wurtzite AlN, hafnium substituting for aluminum, charge 0, spin 1/2, about Cs symmetry, nucleus: Al with 4 N at 1.90 to 1.92 Å, 2.98 Å from the atom with the most spin, mean of 2 alike | DFT-HSE06 (remark: the isotropic part lacks core polarization) | smallest-magnitude principal value of the ²⁷Al hyperfine tensor: -0.57 MHz | intermediate-magnitude principal value of the ²⁷Al hyperfine tensor: -0.59 MHz | aluminum-27 A-tensor principal value with the largest magnitude: 23.0 MHz